Computed values

Formula, Space group, Case, Functional, Substitution energy [eV]
Ga2SeTe2, Cc, "P substituting for Se, 1 in 6", DFT-r2SCAN, 1.75